Calculated properties

Q: What does HSE06 on r2SCAN geometries give for an H atom (neighbours Zn at 1.68 Å (which has 4 O), Zn at 1.70 Å (4 O); nearest O at 2.40 and 2.42 Å) at interstitial H (charge 0; as H on metal; nearest metals Zn at 1.7 Å, Zn at 1.7 Å, Zn at 2.6 Å, Zn at 2.7 Å and Zn at 3.0 Å) in a-InGaZnO4 cooled at a rate of 270 × 10¹² K/s (remark: a learned potential made the glass; this form is never the stable one in HSE06)?
A: The s-projected atomic spin population (PAW sphere) is 0.166 electrons.